W2C (P-31m), Ti migration by the vacancy mechanism, on W's site, paired with a vacancy of W, rich limits set by the pure elements or spontaneous vacancies, ignoring other compounds by r2SCAN (remark: this method missed its lab check; diffusion in real samples may be far faster) → activation energy of diffusion with equilibrium vacancies, W-rich 4.44 eV, activation energy of diffusion with equilibrium vacancies, C-rich 4.40 eV